First-principles data

MgAl₂O₄ spinel, bismuth substitutional on magnesium (Bi_Mg) / HSE06 / d_min(Bi–O), q = +3: 1.96 Å / distance of the Bi atom from the lattice site, charge +3: 0.01 Å / d_min(Bi–O), q = +2: 2.05 Å / distance of the Bi atom from the lattice site, charge +2: 0.01 Å / d_min(Bi–O), q = +1: 2.12 Å / distance of the Bi atom from the lattice site, charge +1: 0.00 Å